First-principles data

B2GP-PLYP-D3(BJ)//ωB97X-D3(BJ) predicts that dissociative electron capture by gaseous MoH₂F₂ to give MoHF₂⁻ and atomic hydrogen (remark: not checked against measurements; a ground state's spin is unsure) has a reaction threshold energy from thermochemistry at 0 K of 1.19 eV.
CCSD(T)//ωB97X-D3(BJ) predicts that the gas-phase dissociative ionization e⁻ + BH2F → BHF⁺ + H + 2 e⁻ (remark: not checked against measurements) has a reaction threshold energy from thermochemistry at 0 K of 12.36 eV.
r²SCAN+rVV10 gives the band of the torsion of OH bonded to Si (mixed with the symmetric N-C stretch of CH3 bonded to N; the 2nd highest in wavenumber of 3 such; one mode per cell) at the reacting site after the step O-H* + SiMe2(NMe2)2 → O-SiMe(NMe2)2* + CH4 on α-cristobalite SiO2(101) with 4.9 single silanols per nm² (1.6 nm² cell) (remark: such values missed their lab check in r2SCAN+rVV10; the product may have lower forms) a band position (harmonic approximation) of 950 cm⁻¹.
B2GP-PLYP-D3(BJ)//ωB97X-D3(BJ) predicts that the gas-phase dissociative electron attachment e⁻ + SiH2(NMe3) → SiH(NMe3) + H⁻ (remark: not checked against measurements) has a reaction threshold energy from thermochemistry at 0 K of 2.73 eV.
DFT-LDA gives Y-substituted wurtzite Al₀.₈₃Sc₀.₁₇N (2.08% cation-site substitution) (zero pressure, one Al₃₉Sc₈YN₄₈ SQS) (remark: the same calculation in r2SCAN+rVV10 missed its lab check) an ordinary component of the high-frequency dielectric tensor, E ⊥ c of 5.00 and a high-frequency dielectric constant parallel to the c axis of 5.23.
r²SCAN ΔSCF on HSE06 geometries predicts that a Hf atom (bonded to 6 O at 2.03 to 2.33 Å and 1 As at 2.82 Å; 1.7 Å into the amorphous HfO2 from the interface) in a stack of HfO₂/GaAs(110) (remark: atoms' shifts narrowly missed their lab check; one small model of the interface; the frozen core made Hf's shifts 21% too large in test molecules) has a core-level shift (CLS) of Hf 4f from its mean binding energy at interior sites of the amorphous HfO₂ of -0.36 eV.
r²SCAN ΔSCF on r²SCAN+rVV10 geometries gives a surface Al atom (bonded to 9 Al, and to Cl of the adsorbate; 0.1 Å above the adsorbate-free surface's top heavy atom) beside reacted SiCl4 (split into Cl3Si (on Al) and Cl (on Al)) on pristine Al(111) (θ = 0.91 nm⁻²) (remark: its lab check passed, but had no case like this; other products may be lower) an Al 2p3/2 binding energy (referenced to the Fermi level, calibrated to one measured line) of 72.96 eV, an aluminum 2p3/2 core-electron binding energy shift (ΔCEBE) from the same level in the substrate of 0.31 eV, an Al 2p3/2 CLS in the initial-state approximation, relative to the substrate peak of 0.38 eV and a final-state contribution to the Al 2p3/2 core-level shift relative to the substrate peak of -0.07 eV.
r2SCAN meta-GGA predicts that an O atom (bonded to 1 In and 2 Ga; 2.78 Å from the defect) at interstitial H (charge -1; as H on metal; nearest metals Ga at 1.5 Å and In at 3.3 Å) in low-density a-InGaZnO₄ model with ρ = 4.75 g·cm⁻³ (remark: not checked against measurements; a learned potential made the glass; usually not the lowest form at this charge; without the cell's charged background, about 0.2 eV higher per unit of positive charge; with the core hole its sign may differ) has an O 1s XPS binding energy shift (initial-state approximation) referenced to the mean of all O sites in the defect-free film of 0.39 eV and an initial-state contribution to the O 1s binding energy shift, referenced to the same atom with no defect present of -0.10 eV.
harmonic transition-state theory on rev-vdW-DF2 gives CO₂* dissociation to CO* + O* over O-precovered (12.1 nm⁻²), Si-terminated tetragonal MoSi₂(112) (simulation cell of 1.24 nm² in the surface plane) (remark: this method missed its lab check on clean surfaces' barriers; the layer has a lower arrangement that the search missed; the barrier may be too high, as the path starts above the reactants' lowest state; the surface itself rearranges; the layer rearranges into a higher form than its reference, and a lower one may exist; may include a further rebuilding of the surface) a log₁₀ of the reaction probability per gas-surface collision at 300 °C, without blocking by the layer of -8.5.
PBEsol ΔSCF on r²SCAN+rVV10 geometries gives an F atom (bonded to C; one of 2 alike) of intact adsorbed CHF3 on bare C54-TiSi2(001) (coverage 0.64 per nm²) (remark: its lab check passed, but had no case like this; the thin slab distorts; the surface is metastable, as it has a lower form) a F 1s binding energy (referenced to the Fermi level, calibrated to one measured line) of 689.36 eV.
optB88-vdW//rev-vdW-DF2 gives CH₃NC(CH₃)NCH on the Ru/Si-terminated CsCl-type RuSi(110) surface (remark: the same calculation in rev-vdW-DF2 missed its lab check) an E_form (ref. CH₄(g), NH₃(g), H₂(g)) of 4.40 eV.
r²SCAN+rVV10 gives atomic F adsorbed on 4H-SiC(000-1), with one H on each top C atom (θ = 1.02 nm⁻²) (remark: not checked against measurements; a bond of the surface opens) an adsorption energy, defined as E(adsorbate/surface) − E(surface) − E(free adsorbate) of -2.95 eV and a ΔE_ads relative to ½ F₂(g) of -2.09 eV.
DD-r²SCAN gives a C-on-N substitution paired with an O-on-N substitution in wurtzite AlN [#186] (minimum-energy configuration at every charge state) (remark: the pair may not be bound; not checked against measurements) a (2+/+) charge transition level above the VBM of 0.67 eV, a d(E_T − E_V)/dp, +2/+1 level of -8 meV/GPa and a shift per unit pressure of the (+2/+1) trap depth measured from the conduction band edge, E_C − E_T of 52 meV/GPa.
scalar-relativistic Hartree-Fock predicts that an isolated neutral S–S atom pair (lowest state found, referenced to the free atoms) (remark: not checked against measurements) has an interaction potential at an internuclear distance of 1.6 Å of -0.177 eV and an interaction potential at an internuclear distance of 1.8 Å of -2.160 eV.
ωB97X-D3(BJ) gives gaseous InBr3(PMe3)⁺ (doublet, in loosely held pieces, cation of: tribromo(trimethylphosphine)indium) a d_min(In–Br) of 2.382 Å and a r(In-P) of 4.130 Å.
PBE0-D3(BJ)/SMD//B3LYP-D4 with 12 explicit outer waters gives the reaction of [Sn(OH)₄(H₂O)₂] with H₂O₂ in water to give [Sn(HO₂)(OH)₃(H₂O)₂] and H₂O (ligand, in any protonation state: peroxide) (remark: not checked against measurements, and ωB97M-V/SMD's mean absolute error on binding constants is 1.8 log units) a decimal logarithm of the equilibrium constant K at 25 °C of 0.4.
PBEsol (partly with r²SCAN force constants) + T-matrix and Boltzmann transport gives Be at a substitutional site in alpha-Ge (1E20 defects/cc, defect charge -2, free-carrier scattering off) (remark: the same calculation in r2SCAN missed its lab check on dopants that give free carriers; from a small supercell, whose images affect the defect strongly; the host's gap nearly or wholly closes in this functional) a phonon thermal conductivity at 300 K with mean free paths limited to 20 nm by boundary scattering of 6.27 W m-1 K-1, a phonon thermal conductivity at 300 K with mean free paths limited to 100 nm by boundary scattering of 12.5 W m-1 K-1 and a phonon thermal conductivity at 300 K with mean free paths limited to 1000 nm by boundary scattering of 22.6 W m-1 K-1.
transition-state theory on optB88-vdW//r²SCAN+rVV10 (no better than guessing on published processes) gives the initial uptake of dichlorobis(cyclopentadienyl)hafnium with no inhibitor on Si(100)-(2×1) surface with two H per dimer (one on each atom) versus an amorphous SiO₂ surface with 4.1 OH sites per nm² (at 10 Pa precursor) (remark: r2SCAN+rVV10 missed its lab check on sticking probabilities; first steps on ideal surfaces, not a film's selectivity; one patch of a glass that a learned potential made; the limits are for a further step that takes 1 s or no time; the reference surface relaxed to a lower form; the slab has a lower form; this approach missed its lab check on selectivity; uptake on SiO2 may be too low) a lower limit of the log10 uptake rate ratio (H-terminated Si/SiO₂) at 150 °C of -22.4, a lower limit of the log10 uptake rate ratio (H-terminated Si/SiO₂) at 250 °C of -17.0, a lower limit of the log10 uptake rate ratio (H-terminated Si/SiO₂) at 350 °C of -14.0, an upper bound on log10 of the ratio of the uptake rate on H-terminated Si to that on SiO₂ at 150 °C of -12.0, an upper bound on log10 of the ratio of the uptake rate on H-terminated Si to that on SiO₂ at 250 °C of -9.4 and an upper bound on log10 of the ratio of the uptake rate on H-terminated Si to that on SiO₂ at 350 °C of -7.6.
harmonic transition-state theory on r²SCAN+rVV10//rev-vdW-DF2 predicts that scission of CH₃CH(O)CH₂NCH₂* into CH₃CH(O)CH₂NCH* and H* on the (100) face of the δ phase of Ni₂Si terminated by Ni (axes b < a < c) (remark: the same calculation in rev-vdW-DF2 missed its lab check on barriers) has a log10 of the forward rate constant in s⁻¹ at 200 °C of 10.0, a log10 of the forward rate constant in s⁻¹ at 300 °C of 10.4, a log10 of the forward rate constant in s⁻¹ at 400 °C of 10.7 and a 300 °C reverse rate constant per site at unit coverages, log10(k/s⁻¹) of 9.7.
ωB97M-V//r²SCAN+rVV10 gives MoO2Cl2 adsorbed on a full inhibitor layer of butylphosphonic acid (bound by BuPO3H2 + OH* → PC4H10O3* + H2O; 4.5 per nm²) on m-ZrO₂(1̄11) hydroxylated with 4.5 bridging OH nm⁻² (lateral cell area: 1.33 nm²) (remark: not checked against measurements; the reference layer relaxed to a lower form) a molecular ΔE_ads (negative for binding) of -0.56 eV.
RPBE//rev-vdW-DF2 predicts that loss of one H atom from adsorbed CH₂CCHCHCHCHCHCH to the surface, forming CHCHCHCHCHCHCCH* and H*, on Al-terminated CuAl₂(001) (θ phase) has an E_TS − E_IS, with the adsorbed reactant as initial state of 1.90 eV.
RPBE on r²SCAN geometries predicts that the recoil ejection of F from the surface of F-terminated Si(111) (one F per surface Si atom) (T = 0 K, cell area A = 1.15 nm², outward recoil ⊥ surface, outermost F bound to 1 surface Si) (remark: the same calculation in r2SCAN missed its lab check on differences between elements' cohesive energies) has a neutral F removal energy at frozen geometry of 5.50 eV.
DFT (PBEsol) gives the Al impurity on the (111) surface of Cu [#225] (aluminum adatom in a threefold fcc hollow of the terrace, coverage of one atom per 7.6 Å of step, on unreconstructed vicinal (332) with terraces of width 11.7 Å and close-packed B steps exposing triangular microfacets) (remark: not checked against measurements; on a coarse k-mesh) a site energy referenced to the most favourable on-terrace adatom site of 0.01 eV.
r²SCAN+rVV10 predicts that a free-standing (001) slab of polar orthorhombic (Pca21) HfO₂ with 6 cation layers (polar axis: c, cell area: 26 Å², adsorbed H₂O: 4 per face, H⁺ moved from positive to negative face: 1) (remark: not checked against measurements; rough, as the bare film leaves this phase) has a ΔE per cell for H₂O uptake by the bare film (ΔE < 0 is favorable) of -9.706 eV.
PBE0-D3(BJ)//ωB97X-D3(BJ) gives gaseous BH3 (name: borane) a vertical IE of 13.02 eV and an adiabatic ionisation potential (AIP) of 11.75 eV.
LAK + Boltzmann transport with a constant relaxation time gives P₃Ti₄ [#220] (r2SCAN-optimized geometry) (remark: the same calculation in r2SCAN missed its lab check on Hall coefficients for a constant mean free path) an ordinary Hall coefficient R_0 in the weak-field limit at 295 K (negative for electron-like carriers) of -2.05 ×10⁻¹⁰ m³/C.
r²SCAN+rVV10 gives rutile TiO2 with 1 Al for Ti and 1 F for O in 8 formula units (lowest arrangement found, (001) film at -2% biaxial strain, space group Cm, the ideal rutile cell's axes a ≤ b) (remark: not checked against measurements; undoped rutile TiO2 comes out much too soft; includes local shifts around the defects) an average polar shift of Ti in the a direction of 0.007 Å, an average polar displacement of Ti along b of 0.007 Å, a c component of the average Ti polar displacement of 0.051 Å and a polarization P from ionic displacements and formal charges of 8.6 μC cm⁻².
transition-state theory on optB88-vdW//r²SCAN+rVV10 (no better than guessing on published processes) gives the initial uptake of HfCl4 after the inhibitor pivalic acid (100 Pa; a full layer wherever it stays) on pristine Cu(111) compared to a-SiO₂ with a surface OH density of 4.1 per nm² (at 10 Pa precursor) (remark: r2SCAN+rVV10 missed its lab check on sticking probabilities; first steps on ideal surfaces, not a film's selectivity; one patch of a glass that a learned potential made; the limits are for a further step that takes 1 s or no time; the slab has a lower form; this approach missed its lab check on selectivity; uptake on Cu(111) is rough; uptake on SiO2 may be too low) a lower bound on the uptake rate on Cu(111) relative to that on SiO₂ at 150 °C, as log10 of -15.4, a lower bound on the uptake rate on Cu(111) relative to that on SiO₂ at 250 °C, as log10 of -13.3, an upper limit of log10(R_Cu(111)/R_SiO₂) for uptake at 150 °C of -7.7 and an upper limit of log10(R_Cu(111)/R_SiO₂) for uptake at 250 °C of -6.8.
ωB97M-V/SMD//B3LYP-D4 gives the intermediate in the aqueous cleavage of the Si-N bond of Si(OH)2-NH in the ring Si(OH)2NH(SiH2NH) (a cluster model of silicon nitride) by H3PO4 (3 further explicit waters, etchant at 1 mol/L, associative path; at this point: adduct) a Si-N Wiberg bond order (bond to the leaving group) of 0.36, a partial charge on the central Si from IAO population analysis of 1.81 e and an IAO-derived partial atomic charge on the N being displaced of -0.96 e.
r²SCAN+rVV10 gives tetragonal (P42/nmc) Hf0.5Zr0.5O2 with Y on 6.25% of the cation sites and compensating vacancies on 1.56% of the O sites (clamped to the polar phase's (111) plane at +1% biaxial strain, in its own lowest orientation, one quasi-random Hf15Zr15Y2O63 cell) (remark: the tetragonal cell is distorted, and is tetragonal only on average) a volume per cation of 33.80 Å^3 and a mean of the two in-plane normal stresses (positive in tension) of 1.0 GPa.
r2SCAN meta-GGA gives a Zr-on-Si substitution in β-N₄Si₃ [#176] (total spin moment of 1 μB in the -1 charge state and 0 μB in the -2 charge state) (remark: such energies were too low in their lab check) an E_abs for electron photoemission to the conduction band from q = -2 (vertical) of 1.96 eV and a vertical transition energy for radiative hole capture, initial charge state -2 of 3.03 eV.
HISS gives an O vacancy with added NH near the a-Al₂O₃/a-InGaZnO₄ interface (5.1 Å deep in a-Al₂O₃, measured from interface 1) (remark: one site in one model; the same calculation in HSE06 missed its lab check) a defect level (+2/0) above E_V of a-InGaZnO₄ of 1.63 eV.